Simulation summary

When hexagonal LuKO₂ [No. 194] is calculated with HSE06, the mean atomic volume is 15 Å^3/atom.
We ran MACE-MPA-0 (machine-learned potential) on monoclinic ordered Cu₂Sn₀.₅Si₀.₅Te₃ [No. 8] and found that its mean atomic volume is 28 Å^3/atom.
We ran GFN1-xTB (tight binding) on tetragonal Ga₅NP₄ [No. 82] and found that its mean atomic volume is 20 Å^3/atom.
We ran PBEsol on orthorhombic AlRu₆Ti₅ [No. 71] and found that its mean atomic volume is 14 Å^3/atom.
When Sn5S2Se8 [C2/m] is calculated with HSE06+D3, the mean atomic volume is 26 Å^3/atom.
When triclinic HgCu₂SiS₂TeSe [No. 1] is calculated with HSE06, the mean atomic volume is 22 Å^3/atom.
When tetragonal SnMgK₂S₄ [No. 121] is calculated with PBEsol, the mean atomic volume is 24 Å^3/atom.
When monoclinic Rh₃Co₃Mo₂ [No. 6] is calculated with MACE-MPA-0 (machine-learned potential), the mean atomic volume is 13 Å^3/atom.
When tetragonal PtTa₄ [No. 87] is calculated with PBEsol, the mean atomic volume is 17 Å^3/atom.
When monoclinic Al₂Mg₂S₅ [No. 12] is calculated with rev-vdW-DF2, the mean atomic volume is 20 Å^3/atom.
We ran r2SCAN on orthorhombic ordered CdS₀.₅Se₀.₅ [No. 59] and found that its mean atomic volume is 22 Å^3/atom.
We ran r2SCAN on tetragonal SnAg₂BeTe₄ [No. 121] and found that its mean atomic volume is 30 Å^3/atom.